Calculated properties

According to transition-state theory on r2SCAN+rVV10, the reaction Zr-O + H2 → Zr-H + H-O of one molecule with one Zr-O bond in glassy Zr2Al2O7 (for one 2.21 Å Zr–O linkage taken as typical, its attacked Zr having 7 bonds to O and its outgoing O having 2 to Al and 1 to Zr, at 97° and 139° to the linkage) (remark: not checked against measurements; a learned potential made the glass; the search is unsure in glasses with a metal; rough, as the saddle's unstable mode wasn't resolved; the attacked bond doesn't fully break; a higher saddle may lie on the way; no tunnelling or back reaction) has a base-10 logarithm of the per-bond reaction rate in s⁻¹ under equilibrium with the gas phase (p = 1 bar, T = 400 °C) of -13.2 and a base-10 logarithm of the per-bond reaction rate in s⁻¹ under equilibrium with the gas phase (p = 1 bar, T = 900 °C) of -5.1.
According to transition-state theory on r2SCAN+rVV10, the reaction Si-H + CH3OH → Si-OCH3 + H2 of one molecule with one Si-H bond in hydrogenated amorphous silicon, with 10% H (modelled as H12Si108) (at one 1.49 Å bond picked for a low product, with the attacked Si bonded to 1 H and 3 Si, and the leaving H to 1 Si) (remark: not checked against measurements; a learned potential made the glass; some cells of the glass have a lower form; no tunnelling or back reaction) has a base-10 logarithm of the per-bond reaction rate in s⁻¹ under equilibrium with the gas phase (p = 1 bar, T = 400 °C) of -4.2 and a base-10 logarithm of the per-bond reaction rate in s⁻¹ under equilibrium with the gas phase (p = 1 bar, T = 900 °C) of -0.4.
At the transition-state theory on r2SCAN+rVV10 level, the reaction Al-O + H2 → Al-H + H-O of one molecule with one Al-O bond in amorphous LaAlO3 (at one 1.76 Å bond picked as typical, with the attacked Al bonded to 4 O, and the leaving O to 2 Al and 1 La at angles of 113° and 125° to the bond) (remark: not checked against measurements; a learned potential made the glass; other bonds change too; the search is unsure in glasses with a metal; the attacked bond doesn't fully break; no tunnelling or back reaction) shows a base-10 logarithm of the per-bond reaction rate in s⁻¹ under equilibrium with the gas phase (p = 1 bar, T = 400 °C) of -10.6 and a base-10 logarithm of the per-bond reaction rate in s⁻¹ under equilibrium with the gas phase (p = 1 bar, T = 900 °C) of -3.4.
According to transition-state theory on r2SCAN+rVV10, the reaction Sn-O + NH3 → Sn-NH2 + H-O of one molecule with one Sn-O bond in amorphous SnO2 (at one 2.05 Å bond picked for a low transition state, with the attacked Sn bonded to 5 O, and the leaving O to 3 Sn at angles of 106° and 126° to the bond) (remark: not checked against measurements; a learned potential made the glass; other bonds change too; may be several orders of magnitude too high; the search is unsure in glasses with a metal; the attacked bond doesn't fully break; no tunnelling or back reaction) has a base-10 logarithm of the per-bond reaction rate in s⁻¹ under equilibrium with the gas phase (p = 1 bar, T = 25 °C) of 2.0.
According to transition-state theory on r2SCAN+rVV10, the reaction W-O + H2S → W-SH + H-O of one molecule with one W-O bond in amorphous WO3 (at one 1.94 Å bond picked for a low transition state, with the attacked W bonded to 5 O, and the leaving O to 2 W at an angle of 105° to the bond) (remark: not checked against measurements; a learned potential made the glass; other bonds change too; its cells are open ones, with large voids; may be several orders of magnitude too high; the search is unsure in glasses with a metal; the attacked bond doesn't fully break; counted from a lower form of the glass; no tunnelling or back reaction) has a base-10 logarithm of the per-bond reaction rate in s⁻¹ under equilibrium with the gas phase (p = 1 bar, T = 25 °C) of 2.3.
According to transition-state theory on r2SCAN+rVV10, the reaction Mg-O + NH3 → Mg-NH2 + H-O of one molecule with one Mg-O bond in glassy CaMgSi2O6 (one 1.96 Å bond taken as typical, Mg (attacked, 4 O neighbours) and O (leaving, 1 Si, 1 Mg and 1 Ca neighbours at 104° and 127° to the bond)) (remark: not checked against measurements; a learned potential made the glass; other bonds change too; the search is unsure in glasses with a metal; the attacked bond doesn't fully break; no tunnelling or back reaction) has a base-10 logarithm of the per-bond reaction rate in s⁻¹ under equilibrium with the gas phase (p = 1 bar, T = 400 °C) of -8.2 and a base-10 logarithm of the per-bond reaction rate in s⁻¹ under equilibrium with the gas phase (p = 1 bar, T = 900 °C) of -2.5.
According to transition-state theory on r2SCAN+rVV10, the reaction Zn-O + NH3 → Zn-NH2 + H-O of one molecule with one Zn-O bond in amorphous InGaZnO4 (at one 1.97 Å bond picked for a low transition state, with the attacked Zn bonded to 5 O, and the leaving O to 2 Zn, 1 Ga and 1 In at angles of 91°, 104° and 148° to the bond) (remark: not checked against measurements; a learned potential made the glass; other bonds change too; may be several orders of magnitude too high; the search is unsure in glasses with a metal; the attacked bond doesn't fully break; includes a lasting rearrangement of the glass; a higher saddle may lie on the way; no tunnelling or back reaction) has a base-10 logarithm of the per-bond reaction rate in s⁻¹ under equilibrium with the gas phase (p = 1 bar, T = 25 °C) of 2.9.